{"formula": "fluorinated monoclinic HfO2(001), with 7.6 bridging F per nm²", "case": "O atom (bonded to H and C; donating an H bond to O) of intact adsorbed acetylacetone (enol), coverage 0.95 per nm²", "xc": "r2SCAN+rVV10", "remark": "one of several forms of this termination; the surface is metastable, as it has a lower form", "oxygen–hydrogen bond length [Å]": 1.00, "oxygen–carbon bond length [Å]": 1.31, "H···A contact length of the donated hydrogen bond (A = O) [Å]": 1.64, "z coordinate relative to the highest non-hydrogen atom of the slab without adsorbate [Å]": 1.7}